{"compound": "InAl3P4", "space_group": "P-43m", "system": "interstitial Cl, an ordered alloy", "method": "HSE06", "distance between Cl and its nearest neighbor P in the +1 charge state [angstrom]": 2.13, "distance between Cl and its nearest neighbor Al in the -1 charge state [angstrom]": 2.35}